Crystal; Space group; observed; Functional; Result
Si2TeSe; R-3m; -; DFT (r2SCAN); "mass density 4.92 g/cm^3; energy relative to competing phases 484 meV per atom; cohesive energy 3.30 eV per atom; electronic DOS g(E_F) 0.08 per eV per atom"
Ag2CuSbTe4; I-42m; -; DFT (r2SCAN); net magnetic moment μ 0.00 μB per atom
Cu11Nb6O26; P-1; -; r2SCAN+U; "mass density 5.41 g/cm^3; energy relative to competing phases 83 meV per atom"
Fe2Ni3; C2/m; -; DFT (r2SCAN); "mass density 8.62 g/cm^3; energy relative to competing phases 41 meV per atom; cohesive energy 4.73 eV per atom; electronic DOS g(E_F) 0.66 per eV per atom"
CsDyBeTe3; Cmcm; -; DFT (r2SCAN); average volume per atom 35.7 A^3/atom
Pr3Pd4Ge4; Immm; -; DFT (r2SCAN); formation energy -0.94 eV per atom
Tl3AsSe3; R3m; -; r2SCAN+rVV10; net magnetic moment μ 0.00 μB per atom
Ba3Sc(CO3)F7(110) surface; Cmcm; -; r2SCAN+rVV10; surface energy γ 0.63 J m-2
V6GeSi; Pm-3; -; DFT (r2SCAN); "rigidity modulus 84 GPa; E-modulus 222 GPa"
Y3Cu6Sn5; Immm; -; DFT (r2SCAN); "unscreened plasma frequency ω_p from the r²SCAN functional 3.33 eV; electrical resistivity of a square nanowire 8 nm wide at 300 K (r2SCAN) 39.9 uOhm cm; Ziman resistivity ρ_e-ph at T = 77 K (r²SCAN) 5.95 uOhm cm; Drude relaxation time at 300 K (r2SCAN) 14.5 fs; r2SCAN relative temperature coefficient of the electron-phonon resistivity, d(ln ρ)/dT, at 300 K 0.348 % per K; ρ_max/ρ_min over crystal directions in r2SCAN 2.16"
Mg2GeSiN4; Pmn21; -; DFT (r2SCAN); "κ_L along the highest-κ direction at 300 K (r2SCAN, BTE) 74.98 W/(m·K); lattice thermal conductivity enhancement on isotopic purification at 300 K (r2SCAN) 8.4 %"
Ni3Pb2S2; R-3m; -; DFT (r2SCAN); theoretical band gap 0.00 eV
Li2Ti6O13; C2/m; -; r2SCANh; net magnetic moment μ 0.00 μB per atom
Zr21S8; I4/m; -; DFT (r2SCAN); average volume per atom 19.8 A^3/atom
β-LiGaO2; -; band gap = 5.2 eV; G0W0 with the Bethe-Salpeter equation (from r2SCAN); "theoretical optical gap E_opt from G_0W_0 plus the Bethe-Salpeter equation 5.72 eV; energy of the lowest-lying direct excitonic state at the G₀W₀+BSE level 5.72 eV; theoretical exciton binding energy included in the optical gap 0.48 eV"
Y6Tl2C; Fm-3m; -; DFT (r2SCAN); "rigidity modulus 42 GPa; E-modulus 103 GPa"